Computed values

Ru(acac)3 adsorbed on Ru(0001) precovered with 1.3 acac per nm² (1.59 nm² cell, acac: acetylacetonate) was studied in RPBE//rev-vdW-DF2 (remark: the same calculation in rev-vdW-DF2 missed its lab check on clean surfaces), where its chemisorption or physisorption energy (negative if bound) equals 2.32 eV and its change in adsorbate binding energy from the clean surface (positive = weakened, negative = strengthened) equals 1.27 eV. A tantalum interstitial in monoclinic HfO2 (M_tot = 1 μ_B at q = 0, M_tot = 0 μ_B at q = -1) was studied in DD-r2SCAN + one-dimensional multiphonon theory with HSE06 coupling (remark: such values missed their lab check badly, and real capture can be far faster), where its direct multiphonon electron capture cross-section at room temperature, charge state 0 equals 1.7e-15 cm².